Calculated properties

With r²SCAN + spin-orbit coupling, we obtain for Pt₆Ni₅Zr (space group Cmmm) an orbital moment μL of Zr for spins parallel to the a axis of -0.009 μ_B and a μ_orb of Zr (spins ∥ c) of -0.014 μ_B.
With GW (G0W0@r²SCAN), we obtain for CuGeON (space group Pmc2₁) a calculated electronic band gap of 2.54 eV.
With r2SCAN, we obtain for Zn₂Ir₂Co₂TaTi (space group P4̄m2) an Ir-site Vzz of 1.08 ×10²¹ V/m², an EFG asymmetry parameter η at the Ir site of 0.83, a size of the Ir NMR quadrupolar coupling CQ of 21.4 MHz and a highest Ir NQR frequency of 11.9 MHz.
With r²SCAN + spin-orbit coupling, we obtain for TiCrLi₂Se₄ (space group P2/m) a MAE/V of 0.19 MJ/m³, a magneto-crystalline anisotropy energy E_MCA of 0.089 meV per magnetic atom, a μ₀H_K of 1.5 T, a magnetic hardness parameter √(K/(μ₀M_s²)) of 1.58 and a theoretical (BH)_max of 19 kJ/m³.
With r²SCAN+rVV10, we obtain for Zn₂CdSe₃ (space group Cc) an rms displacement of Se along the a axis at 298 K of 0.106 Å, an rms vibrational amplitude of Se in the b direction at 298 K of 0.105 Å and an rms displacement of Se along c at 298 K of 0.107 Å.
With r2SCAN, we obtain for Cu2MgSiTeSe3 (space group Cm) a √⟨u²⟩ per Cartesian component for Cu at 0 K of 0.054 Å, a √⟨u²⟩ per Cartesian component for Mg at 0 K of 0.063 Å, a √⟨u²⟩ per Cartesian component for Si at 0 K of 0.049 Å, a √⟨u²⟩ per Cartesian component for Te at 0 K of 0.040 Å and a √⟨u²⟩ per Cartesian component for Se at 0 K of 0.043 Å.
With GW (G0W0@HSE06), we obtain for PtSe (space group P4₂/mmc) a calculated electronic band gap of 0.98 eV.
Calculations on LaLuO₃/Ba₀.₅Pb₀.₅HfO₃, (001) orientation, at the in-plane lattice constant of BaSnO₃ with a dielectric-dependent hybrid + spin-orbit coupling (remark: the hole barrier from the first layer into the second missed its lab check) yield a VBO (LaLuO₃ relative to Ba₀.₅Pb₀.₅HfO₃) of -0.193 eV.
Calculations on MoS₂ (0001) [P6₃/mmc]/GeO₂ (101̄0) [P3₁21] with r²SCAN+rVV10 yield a work of separation (WoS) of 0.25 J/m², a d_min (film–substrate) of 3.13 Å and an interfacial dipole of -0.05 eV.
With r2SCAN, we obtain for Ga₂EuAs₂O₇ (space group R32) a √⟨u²⟩ per Cartesian component for Eu at 0 K of 0.038 Å, a √⟨u²⟩ per Cartesian component for Ga at 0 K of 0.040 Å, a √⟨u²⟩ per Cartesian component for As at 0 K of 0.041 Å and a √⟨u²⟩ per Cartesian component for O at 0 K of 0.068 Å.
With r2SCAN, we obtain for Y5Ni2Ga (space group I4/mcm) a size of the Ga NMR quadrupolar coupling CQ of 10.9 MHz and a highest Ga NQR frequency of 5.46 MHz.
With r²SCAN + spin-orbit coupling, we obtain for hexagonal FeGe a μ_orb of Fe (spins ∥ c) of 0.048 μ_B and an orbital moment μL of Fe for spins parallel to the a axis of 0.051 μ_B.